Calculated properties

According to TASK, a Ge dangling bond (backed by three Ge) with N in place of the Ge near the interface of GeO2 on Ge(001) (1.4 Å into the Ge from interface 2) (remark: one site in one model; the same calculation in HSE06 missed its lab check) has a defect level (0/-2) above E_V of germanium of 0.22 eV.